{"formula": "Sr3Fe2ZrO9", "sg": "P-3m1, trigonal", "xc": "r2SCAN+U", "shear modulus of elasticity [GPa]": 94.0, "modulus of elasticity in tension [GPa]": 236, "Poisson ratio (ν)": 0.25, "calculated density [g/cc]": 5.50, "incompressibility K [GPa]": 160, "AU": 0.01}
{"formula": "Li6Y(BO3)3", "sg": "P21/c, monoclinic", "xc": "hybrid DFT (HSE06)", "theoretical min. direct gap [eV]": 6.59, "theoretical Eg (with SOC) [eV]": 6.59}
{"formula": "Ba8Bi4O3", "sg": "I4/mmm, tetragonal", "xc": "r2SCAN+rVV10", "ε2 at 0.5 eV excluding the intraband (Drude) term": 19, "ε2 at 0.75 eV excluding the intraband (Drude) term": 8.4, "ε2 at 1 eV excluding the intraband (Drude) term": 1.0, "ε2 at 1.25 eV excluding the intraband (Drude) term": 0.76, "ε2 at 1.5 eV excluding the intraband (Drude) term": 0.59, "ε2 at 2 eV excluding the intraband (Drude) term": 1.4}
{"formula": "ScHfZn", "sg": "I4mm, tetragonal", "xc": "DFT (r2SCAN)", "shear modulus of elasticity [GPa]": 50.6, "modulus of elasticity in tension [GPa]": 128, "Poisson ratio (ν)": 0.27, "calculated density [g/cc]": 8.05, "incompressibility K [GPa]": 91.2, "AU": 1.1}
{"formula": "Mg14AlSn", "sg": "Amm2", "xc": "DFT (r2SCAN)", "ε2 at 3 eV excluding the intraband (Drude) term": 3.5, "ε2 at 5 eV excluding the intraband (Drude) term": 0.70}
{"formula": "TlSnSbBr6", "sg": "P42nm", "case": "121Sb Mössbauer spectrum", "xc": "r2SCAN+rVV10", "δ(Sb) relative to InSb [mm/s]": -9.34, "nuclear quadrupole coupling constant of antimony [mm/s]": 1.91, "Sb-site Vzz [×10²¹ V/m²]": -4.35, "asymmetry parameter η of the Sb EFG tensor": 0.48}
{"formula": "C12H4F4I2N2", "sg": "P-1, triclinic", "xc": "r2SCAN+rVV10", "mean Bader atomic volume of carbon [Å3]": 9.7, "mean Bader atomic volume of hydrogen [Å3]": 6.2, "mean Bader atomic volume of nitrogen [Å3]": 19.0, "mean Bader atomic volume of iodine [Å3]": 41.8, "mean Bader atomic volume of fluorine [Å3]": 15.3}
{"formula": "La2PdCu3Al4", "sg": "P-4m2, tetragonal", "xc": "DFT (r2SCAN)", "reflectance (λ = 450 nm) [%]": 52, "reflectance (λ = 550 nm) [%]": 51, "reflectance (λ = 633 nm) [%]": 58, "reflectance (λ = 650 nm) [%]": 60}
{"formula": "Ti6CrCo5", "sg": "Cmmm, orthorhombic", "xc": "DFT (r2SCAN)", "single-crystal elastic constant C11 [GPa]": 273, "single-crystal elastic constant C12 [GPa]": 112, "single-crystal elastic constant C13 [GPa]": 94.3, "single-crystal elastic constant C22 [GPa]": 276, "single-crystal elastic constant C23 [GPa]": 94.3, "single-crystal elastic constant C33 [GPa]": 297}
{"formula": "FePt5P", "sg": "P4/mmm, tetragonal", "xc": "DFT (r2SCAN)", "N(EF) [per eV per atom]": 0.27}
{"formula": "Sr2CuF8", "sg": "P-1, triclinic", "xc": "r2SCAN shifted to the HSE06 gap", "index of refraction at 589 nm for light polarized 34° from the c-axis": 1.58, "index of refraction at 32° to the b-axis for a wavelength of 589 nm": 1.69, "n (λ = 589 nm, E at 29° to a)": 1.89}
{"formula": "BiCu6O8Br", "sg": "Fm-3m, cubic", "xc": "r2SCAN+U", "theoretical min. direct gap [eV]": 0.31, "theoretical Eg (with SOC) [eV]": 0.34}
{"formula": "Y8FeIn3", "sg": "P63mc, hexagonal", "xc": "DFT (r2SCAN)", "avg. Bader charge (Y) [e]": 1.27, "avg. Bader charge (Fe) [e]": -2.90, "avg. Bader charge (In) [e]": -2.42}
{"formula": "VMnGa5", "sg": "Cmmm", "xc": "DFT (r2SCAN)", "Js [T]": 0.33, "spin polarisation P(EF) [%]": 16}
{"formula": "Hf3Cu", "sg": "P4/mmm, tetragonal", "xc": "DFT (r2SCAN)", "N(EF) [per eV per atom]": 0.69}
{"formula": "SrPt2Ga", "sg": "R-3m, rhombohedral", "xc": "DFT (r2SCAN)", "mean Bader atomic volume of strontium [Å3]": 17.2, "mean Bader atomic volume of platinum [Å3]": 22.9, "mean Bader atomic volume of gallium [Å3]": 13.6}
{"formula": "YNiCu", "sg": "Pmma, orthorhombic", "xc": "DFT (r2SCAN)", "mean Bader atomic volume of yttrium [Å3]": 15.4, "mean Bader atomic volume of nickel [Å3]": 18.3, "mean Bader atomic volume of copper [Å3]": 19.3}
{"formula": "SrAuZn2In", "sg": "Imm2, orthorhombic", "xc": "DFT (r2SCAN)", "Sr-site Vzz [×10²¹ V/m²]": 3.81, "asymmetry parameter η of the Sr EFG tensor": 0.08, "Sr quadrupolar coupling constant CQ (absolute value) [MHz]": 28.1, "highest nuclear quadrupole resonance frequency of strontium [MHz]": 4.69, "In-site Vzz [×10²¹ V/m²]": -5.54, "asymmetry parameter η of the In EFG tensor": 0.54}
{"formula": "MgV2(PO4)2(OH)2", "sg": "P-1", "xc": "r2SCAN+U", "conduction-band effective mass [m0]": 37.00}
{"formula": "Rb3SbSe4", "sg": "I-43m", "xc": "r2SCAN with spin–orbit coupling", "split-off energy Δso [eV]": 0.20, "spin-orbit-induced spin splitting in the valence band [meV]": 2, "conduction-electron spin splitting [meV]": 0.00}
{"formula": "ZnGaAlTe3Se", "sg": "P1, triclinic", "xc": "r2SCAN+rVV10", "closest Al–Se contact distance [Å]": 2.41, "closest Ga–Se contact distance [Å]": 2.45, "closest Zn–Se contact distance [Å]": 2.48, "closest Ga–Te contact distance [Å]": 2.62}
{"formula": "Ba8RhPd3", "sg": "C222, orthorhombic", "xc": "DFT (r2SCAN)", "remark": "metallic, and in good metals electrons carry most of the heat", "ratio of bulk to shear moduli (K/G)": 1.90, "longitudinal acoustic velocity [km/s]": 2.33, "transverse sound velocity [km/s]": 1.29, "vm [km/s]": 1.44, "Debye temperature TD [K]": 121, "κ_min [W m⁻¹ K⁻¹]": 0.22}
{"formula": "HfZrNi", "sg": "Cm", "xc": "DFT (r2SCAN)", "colour parameter L*": 80, "CIELAB a* (+ red, − green)": 1, "CIELAB b*": 2, "C* value in CIELAB color space": 3}
{"formula": "MoCrRh2", "sg": "I4/mmm", "xc": "DFT (r2SCAN)", "single-crystal elastic constant C11 [GPa]": 305, "single-crystal elastic constant C12 [GPa]": 186, "single-crystal elastic constant C13 [GPa]": 169, "single-crystal elastic constant C33 [GPa]": 410, "single-crystal elastic constant C44 [GPa]": 159, "single-crystal elastic constant C66 [GPa]": 175}